{"compound": "CuAl3 (11-20) surface", "space_group": "R-3m", "system": "5.7 Å film", "method": "DFT (PBEsol)", "density of states within about 0.2 eV of the Fermi level [states/eV per atom]": 0.409}
{"compound": "TiMoS4", "space_group": "P-6m2", "system": "Cr substituting for Mo, 1 in 4", "method": "rev-vdW-DF2", "remark": "doubtful", "density of states within about 0.4 eV of the Fermi level [states/eV per atom]": 0.233}
{"compound": "Sn3SeTe2", "space_group": "P-3m1", "system": "P on the Se site, under -0.75% of biaxial strain in the (0001) plane ({111} on the underlying cubic axes), 1 in 4", "method": "DFT (PBEsol)", "lattice constant a [Å]": 4.341, "lattice constant c [Å]": 10.62, "mean distance from the doped site to its 6 nearest neighbours [Å]": 2.858, "change in volume per atom [%]": -1.172}
{"compound": "Al2BAs3", "space_group": "P3m1", "system": "neutral As antisite on the Al site (site 1 of 2), 24-atom cell, from the pure elements", "method": "DFT (PBE)", "remark": "doubtful: it includes the strain energy of another functional's geometry", "defect formation energy [eV]": 2.1}
{"compound": "MoAl12 (001) surface", "space_group": "Im-3", "system": "3.8 Å film", "method": "DFT (LDA)", "remark": "doubtful: it includes the strain energy of another functional's geometry", "surface energy [J/m2]": 1.4}
{"compound": "orthorhombic platinum monosilicide (001) surface", "system": "5.9 Å film", "experiment": "PtSi (Pnma): work function 5.4 eV (300 K)", "method": "DFT (PBEsol)", "work function [eV]": 4.7}
{"compound": "H2MnO2", "space_group": "C2/m", "system": "Co substituting for Mn, 1 in 6", "method": "rev-vdW-DF2", "lattice constant a [Å]": 5.680, "lattice constant b [Å]": 3.287, "lattice constant c [Å]": 4.607, "mean distance from the doped site to its 6 nearest neighbours [Å]": 2.132, "change in volume per atom [%]": -1.995}
{"compound": "Sc2Zn2InGaO8", "space_group": "Cm", "method": "DFT (r2SCAN)", "volume [Å³/atom]": 12}